amorphous 10:1:1 indium-gallium-zinc oxide, O atom (bonded to 4 In; 3.36 Å from the defect) at interstitial H (charge +1; as a hydroxyl; nearest metals In at 2.4 Å, In at 2.6 Å, In at 2.7 Å, In at 2.8 Å and In at 3.1 Å)
functional: DFT-r2SCAN
remark: not checked against measurements; a learned potential made the glass; without the cell's charged background, about 0.2 eV higher per unit of positive charge; with the core hole its sign may differ
initial-state O 1s core-level binding energy shift relative to the O average in the defect-free film: -0.03 eV
initial-state O 1s core-level binding energy shift relative to the same atom in the defect-free structure: 0.16 eV

amorphous 1:3:6 indium-gallium-zinc oxide, O atom (bonded to 1 Ga and 3 Zn; 2.76 Å from the defect) at an O vacancy holding one H (charge -1; as H on metal; the missing O was bonded to 1 In, 1 Ga and 2 Zn; nearest metals Zn at 1.6 Å, Zn at 1.8 Å, Ga at 2.2 Å, In at 2.3 Å and Zn at 2.6 Å)
functional: DFT-r2SCAN
remark: not checked against measurements; a learned potential made the glass; it may ionize in a larger cell; metals trap two of the electrons, and in HSE06 such forms are almost never as stable as charge +1; without the cell's charged background, about 0.2 eV higher per unit of positive charge; with the core hole its sign may differ
initial-state O 1s core-level binding energy shift relative to the O average in the defect-free film: 0.18 eV
initial-state O 1s core-level binding energy shift relative to the same atom in the defect-free structure: -0.12 eV

a-In-Ga-O (cation ratio In:Ga = 2:1), O atom (bonded to 2 In and 1 Ga; 3.46 Å from the defect) at interstitial H (charge -1; as H on metal; nearest metals Ga at 1.6 Å, In at 2.5 Å, In at 2.8 Å, In at 3.0 Å and Ga at 3.2 Å)
functional: DFT-r2SCAN
remark: not checked against measurements; a learned potential made the glass; usually not the lowest form at this charge; without the cell's charged background, about 0.2 eV higher per unit of positive charge; with the core hole its sign may differ
initial-state O 1s core-level binding energy shift relative to the O average in the defect-free film: -0.46 eV
initial-state O 1s core-level binding energy shift relative to the same atom in the defect-free structure: -0.05 eV

a-In-Zn-O (cation ratio In:Zn = 5:1), O atom (bonded to 4 In; 3.35 Å from the defect) at interstitial H (charge -1; as H on metal; nearest metals In at 1.9 Å, In at 1.9 Å, In at 3.2 Å, In at 3.2 Å and In at 3.5 Å)
functional: DFT-r2SCAN
remark: not checked against measurements; a learned potential made the glass; usually not the lowest form at this charge; includes a lasting rearrangement of the glass; without the cell's charged background, about 0.2 eV higher per unit of positive charge; with the core hole its sign may differ
initial-state O 1s core-level binding energy shift relative to the O average in the defect-free film: 0.13 eV
initial-state O 1s core-level binding energy shift relative to the same atom in the defect-free structure: -0.22 eV

amorphous 5:1:3 indium-gallium-zinc oxide, O atom (bonded to 3 In; 2.66 Å from the defect) at an O vacancy with one H 3.0 Å away (charge -1; as H on metal; the missing O was bonded to 1 Ga and 2 Zn; the metals nearest to the vacant site are Ga at 1.6 Å, Zn at 1.7 Å, Zn at 2.0 Å, Zn at 3.0 Å and Zn at 3.2 Å)
functional: DFT-r2SCAN
remark: not checked against measurements; a learned potential made the glass; it may ionize in a larger cell; metals trap two of the electrons, and in HSE06 such forms are almost never as stable as charge +1; without the cell's charged background, about 0.2 eV higher per unit of positive charge; with the core hole its sign may differ
initial-state O 1s core-level binding energy shift relative to the O average in the defect-free film: -0.52 eV
initial-state O 1s core-level binding energy shift relative to the same atom in the defect-free structure: -0.26 eV

non-crystalline Ga2O3, O atom (bonded to 3 Ga; 3.36 Å from the defect) at an O vacancy (charge +2; the missing O was bonded to 3 Ga; nearest metals Ga at 1.6 Å, Ga at 2.0 Å, Ga at 2.1 Å, Ga at 3.6 Å and Ga at 3.6 Å)
functional: DFT-r2SCAN
remark: not checked against measurements; a learned potential made the glass; includes a lasting rearrangement of the glass; without the cell's charged background, about 0.2 eV higher per unit of positive charge; with the core hole its sign may differ
initial-state O 1s core-level binding energy shift relative to the O average in the defect-free film: 0.84 eV
initial-state O 1s core-level binding energy shift relative to the same atom in the defect-free structure: -0.02 eV

amorphous 3:1:1 indium-gallium-zinc oxide, O atom (bonded to 2 In and 1 Zn; 3.32 Å from the defect) at an O vacancy with one H 2.2 Å away (charge -1; as H on metal; the missing O was bonded to 2 In and 1 Zn; the metals nearest to the vacant site are In at 1.6 Å, Zn at 1.7 Å, In at 2.4 Å, Ga at 3.3 Å and In at 3.5 Å)
functional: DFT-r2SCAN
remark: not checked against measurements; a learned potential made the glass; it may ionize in a larger cell; metals trap two of the electrons, and in HSE06 such forms are almost never as stable as charge +1; without the cell's charged background, about 0.2 eV higher per unit of positive charge; with the core hole its sign may differ
initial-state O 1s core-level binding energy shift relative to the O average in the defect-free film: -0.54 eV
initial-state O 1s core-level binding energy shift relative to the same atom in the defect-free structure: 0.00 eV

a-In-Ga-O (cation ratio In:Ga = 1:1), O atom (bonded to 1 In and 2 Ga; 2.48 Å from the defect) at an O vacancy holding one H (charge -1; as H on metal; the missing O was bonded to 2 In and 1 Ga; nearest metals Ga at 1.5 Å, In at 1.8 Å, In at 2.3 Å, Ga at 3.0 Å and Ga at 3.3 Å)
functional: DFT-r2SCAN
remark: not checked against measurements; a learned potential made the glass; it may ionize in a larger cell; metals trap two of the electrons, and in HSE06 such forms are almost never as stable as charge +1; without the cell's charged background, about 0.2 eV higher per unit of positive charge; with the core hole its sign may differ
initial-state O 1s core-level binding energy shift relative to the O average in the defect-free film: 0.20 eV
initial-state O 1s core-level binding energy shift relative to the same atom in the defect-free structure: -0.29 eV